Calculated properties

With GGA-PBEsol, we obtain for Hg2MgZnS4 in P3m1 (2 + 2 superlattice) a mean atomic volume of 23 Å3/atom. Calculations on ZnCdTe2 in P3m1, no. 156 (4/4 superlattice) with Stillinger-Weber (force field) yield a mean atomic volume of 31 Å3/atom. Calculations on AgPt in P3m1, no. 156 (2/2 superlattice) with EAM (force field) yield a mean atomic volume of 16 Å3/atom. With GGA-PBEsol, we obtain for MgZnCd2O4 in Pmma (2 + 2 superlattice) a mean atomic volume of 12 Å3/atom. Calculations on SrPtAl in P-6m2 with GGA-PBE yield a mean atomic volume of 25 Å3/atom. With GGA-PBE, we obtain for MnFeS2O8 in Amm2, no. 38 (2/2 superlattice) a mean atomic volume of 12 Å3/atom. With MACE-MPA-0 (machine-learned potential), we obtain for CdMgSSe in P3m1 a mean atomic volume of 27 Å3/atom. Calculations on TiMoN2 in P-6m2 with PET-MAD-S 1.6 (machine-learned potential) yield a mean atomic volume of 10 Å3/atom. With LDA, we obtain for WSeS in P-6m2 (4 + 4 superlattice) a mean atomic volume of 18 Å3/atom. With GFN1-xTB (tight binding), we obtain for Al3Ga3P2As4 in P-4m2 (1 + 1 superlattice) a mean atomic volume of 22 Å3/atom. With GGA-PBEsol, we obtain for TaNbAsP in Imm2, no. 44 (3/3 superlattice) a mean atomic volume of 16 Å3/atom. With PET-OMAD-S (machine-learned potential), we obtain for MgCdZn2Te4 in P3m1, no. 156 (1/1 superlattice) a mean atomic volume of 31 Å3/atom. Calculations on HfTaNbC3 in P3m1, no. 156 with PET-OMat-S (machine-learned potential) yield a mean atomic volume of 12 Å3/atom. Calculations on HfZrSe2Te2 in Pm, no. 6 with LDA yield a mean atomic volume of 26 Å3/atom. Calculations on SnP (tin monophosphide) in P-3m1, no. 164 with GGA-PBE yield a mean atomic volume of 26 Å3/atom. With MACE-MPA-0 (machine-learned potential), we obtain for MoWRu4Co2 in P-6m2, no. 187 (2/2 superlattice) a mean atomic volume of 14 Å3/atom. Calculations on Be2Fe2CoNiSi2 in P-4m2, no. 115 (2/2 superlattice) with SevenNet-0 (machine-learned potential) yield a mean atomic volume of 10 Å3/atom. With PET-MAD-S 1.6 (machine-learned potential), we obtain for Ag2AlGaTe4 in P3m1, no. 156 (2/2 superlattice) a mean atomic volume of 31 Å3/atom. Calculations on Sn2Pb2S2SeTe in Pm, no. 6 (4/4 superlattice) with GGA-PBEsol yield a mean atomic volume of 28 Å3/atom. With SevenNet-0 (machine-learned potential), we obtain for ZnCCo3 in Pm-3m, no. 221 a mean atomic volume of 10 Å3/atom. With r²SCAN+rVV10, we obtain for HfTiNb2C2N2 in P3m1 (1 + 1 superlattice) a mean atomic volume of 11 Å3/atom. With r²SCAN, we obtain for TaWMo2P4 in Pmm2 a mean atomic volume of 15 Å3/atom. Calculations on Zr4CN3 in C2/m with PET-OMAD-S (machine-learned potential) yield a mean atomic volume of 12 Å3/atom. With MACE-MPA-0 (machine-learned potential), we obtain for BaSrTi2O6 in Pmm2 (2 + 2 superlattice) a mean atomic volume of 13 Å3/atom.